{"formula": "Y3Au3BiSb3", "sg": "R3c, #161", "xc": "r2SCAN+rVV10", "net magnetic moment [μB/atom]": 0.00}
{"formula": "(102)-oriented chalcopyrite Ga0.5Al0.5N surface", "xc": "r2SCAN+rVV10", "surface energy [J/m2]": 2.50}
{"formula": "Ba2BiHgO6", "sg": "Fm-3m, #225", "xc": "DFT (r2SCAN)", "root-mean-square Fermi velocity [10⁵ m/s]": 5.85, "plasma frequency along a [eV]": 3.39, "plasma frequency along b [eV]": 3.39, "plasma frequency along c [eV]": 3.39}
{"formula": "Zn2AuAlSe4", "sg": "I-42m, #121", "xc": "DFT (r2SCAN)", "formation energy [eV/atom]": -0.71}
{"formula": "Li2FeCoAs2", "sg": "P-4m2, #115", "case": "double counting: fixed, bands: r2scan, kelvin: 600, wavelength: 5000", "xc": "r2SCAN+DMFT at 600 K with no U on the anions and a fixed double counting", "paramagnet's gap in DMFT's optics [eV]": 0.0, "reflectance at 5000 nm by DMFT [%]": 76, "absorption coefficient at 5000 nm by DMFT [per μm]": 18.3, "weight of the conductivity under 0.5 eV by DMFT, as a share of the bands' [%]": 93, "solar absorptance of a flat surface by DMFT [%]": 53, "daylight transmittance of a metal's 10 nm film by DMFT [%]": 43}
{"formula": "In3Se4", "sg": "R-3m, #166", "xc": "DFT (r2SCAN)", "root-mean-square Fermi velocity [10⁵ m/s]": 8.63, "plasma frequency along a [eV]": 3.99, "plasma frequency along b [eV]": 3.99, "plasma frequency along c [eV]": 1.32}
{"formula": "Ba3LaLu2ScO9", "sg": "R3, #146", "xc": "DFT (r2SCAN)", "density [g/cm³]": 6.85, "energy above competing phases [meV/atom]": 25, "cohesive energy [eV/atom]": 6.47}
{"formula": "Al2SiSe", "sg": "I-42d, #122", "xc": "DFT (r2SCAN)", "electronic permittivity by r2SCAN": 8.94}
{"formula": "Mn3Ni5Sn4", "sg": "P-3m1, #164", "xc": "DFT (r2SCAN)", "volume [Å³/atom]": 14.9}
{"formula": "Li2NbN2", "sg": "P-3m1, #164", "xc": "r2SCAN+D4", "formation energy [eV/atom]": -1.02}
{"formula": "TlSbO3", "sg": "P6_322, #182", "xc": "r2SCAN+rVV10", "lattice thermal conductivity in r2SCAN with dispersion forces at 300 K in the best direction [W/(m K)]": 4.6}
{"formula": "Sc2TaReC4", "sg": "P6_3/mmc, #194", "xc": "DFT (r2SCAN)", "volume [Å³/atom]": 11.2}
{"formula": "CaB2C14", "sg": "Fmm2", "case": "(131) surface", "xc": "DFT (r2SCAN)", "remark": "may be polar", "surface energy [J/m2]": 1.64}
{"formula": "CaSe", "sg": "P63/mmc", "case": "(20-21) surface", "xc": "DFT (r2SCAN)", "surface energy [J/m2]": 0.72}
{"formula": "body-centered cubic technetium", "case": "without spin polarization", "xc": "r2SCAN+rVV10", "density [g/cm³]": 11.37, "cohesive energy [eV/atom]": 6.40, "states at Fermi level [per eV per atom]": 1.31, "experiment": "Tc (P63/mmc): cohesive energy 158 kcal/mol (298 K); Tc (hexagonal, P63/mmc): density 11.5 g/cm³ (293.15 K)"}
{"formula": "(001)-oriented AgAlSi2As2P2 surface", "sg": "P-4, #81", "xc": "DFT (r2SCAN)", "remark": "may be polar", "surface energy [J/m2]": 0.83}
{"formula": "Pt7I2Br12", "sg": "Cmce", "xc": "hybrid DFT (HSE06)", "computed band gap [eV]": 0.62}
{"formula": "Be2SiSe4", "sg": "I-4, #82", "xc": "DFT (r2SCAN)", "density [g/cm³]": 4.28, "energy above competing phases [meV/atom]": 56, "cohesive energy [eV/atom]": 3.90}
{"formula": "Sc3ZrN4", "sg": "Pm-3m, #221", "case": "start: PBEsol", "xc": "G0W0@PBEsol", "lifetime of electrons at 2 eV by G0W0 from PBEsol [fs]": 7.6, "inelastic mean free path of electrons at 2 eV by G0W0 from PBEsol [nm]": 5.9, "lifetime of holes at 2 eV by G0W0 from PBEsol [fs]": 29.5, "inelastic mean free path of holes at 2 eV by G0W0 from PBEsol [nm]": 13.3, "inelastic mean free path of electrons at 5 eV by G0W0 from PBEsol [nm]": 1.6}
{"formula": "CdGa4P4S", "sg": "R3m, #160", "case": "temperature: 300, mass of: Cd, mass: 69.7", "xc": "Boltzmann equation in r2SCAN, with Cd's mass set to 69.7", "mean lattice thermal conductivity at 300 K by the Boltzmann equation in r2SCAN, with one element's mass changed [W/(m K)]": 26.19, "lattice thermal conductivity in its best direction at 300 K by the Boltzmann equation in r2SCAN, with one element's mass changed [W/(m K)]": 30.71, "lattice thermal conductivity in its worst direction at 300 K by the Boltzmann equation in r2SCAN, with one element's mass changed [W/(m K)]": 17.16, "ratio of the best direction's lattice thermal conductivity to the worst's at 300 K by the Boltzmann equation in r2SCAN, with one element's mass changed": 1.79, "mean lattice thermal conductivity with one isotope of each element at 300 K by the Boltzmann equation in r2SCAN, with one element's mass changed [W/(m K)]": 27.68, "mean width of the phonons, as a share of their frequency, at 300 K by the Boltzmann equation in r2SCAN, with one element's mass changed [%]": 0.86}
{"formula": "Li5NbO5", "sg": "C2/m, #12", "xc": "DD-r2SCANH with spin-orbit coupling", "computed band gap [eV]": 5.95}
{"formula": "TlTe (thallium monotelluride)", "sg": "Fm-3m, #225", "case": "(210) surface plane", "xc": "r2SCAN+rVV10", "surface energy [J/m2]": 0.39}
{"formula": "Ca3Al2O6 (C3A)", "sg": "I4/mmm, #139", "xc": "r2SCAN+rVV10", "bulk modulus [GPa]": 153}
{"formula": "Ba3Al4O9", "sg": "P-31c", "xc": "DFT (PBEsol)", "net magnetic moment [μB/atom]": 0.00}
{"formula": "perovskite-type Sc3InB", "xc": "DFT (r2SCAN)", "density [g/cm³]": 4.22, "energy above competing phases [meV/atom]": 83, "cohesive energy [eV/atom]": 4.62, "states at Fermi level [per eV per atom]": 0.83}
{"formula": "ordered Ga0.5Al0.5Sb", "sg": "P-4m2, #115", "xc": "r2SCAN with the gap of HSE06, with independent particles", "film's extinction coefficient k at 365 nm": 1.56, "film's refractive index n at 365 nm": 4.16}
{"formula": "RbTlCr2V6O16", "sg": "P1, #1", "case": "temperature: 300", "xc": "Boltzmann equation in r2SCAN+U", "mean width of the phonons, as a share of their frequency, in r2SCAN+U at 300 K [%]": 3.6, "share of the lattice thermal conductivity that is tunnelling between modes at 300 K by the Boltzmann equation in r2SCAN+U [%]": 26.70}
{"formula": "RuP4 (ruthenium tetraphosphide)", "sg": "P4_12_12, #92", "case": "temperature: 600, bands: hse06, carriers: holes, doping: 19", "xc": "AMSET without the carriers' screening of phonons (r2SCAN's bands fitted to HSE06's, with spin-orbit coupling)", "Seebeck coefficient with 10¹⁹ holes per cm³ at 600 K by AMSET [μV/K]": 501, "peak power factor with holes at 600 K by AMSET [μW/(cm K²)]": 78.0, "peak power factor with holes at 600 K by AMSET along the best axis [μW/(cm K²)]": 86.2, "ratio of the best axis's peak power factor with holes at 600 K by AMSET to the worst axis's at that doping": 1.4, "peak figure of merit with holes at 600 K for an assumed lattice": 1.97}
{"formula": "chrysoberyl (beryllium aluminum oxide)", "xc": "hybrid DFT (HSE06)", "net magnetic moment [μB/atom]": 0.00}
{"formula": "HfRuP", "sg": "P-62m, #189", "xc": "DFT (r2SCAN)", "net magnetic moment [μB/atom]": 0.00}
{"formula": "Fr2CsH3", "sg": "P-3m1, #164", "xc": "hybrid DFT (HSE06)", "computed band gap [eV]": 2.94}
{"formula": "CaB2O4 (calcium metaborate)", "sg": "Pbcn, #60", "xc": "r2SCAN+rVV10", "shear modulus [GPa]": 43, "Young's modulus [GPa]": 111}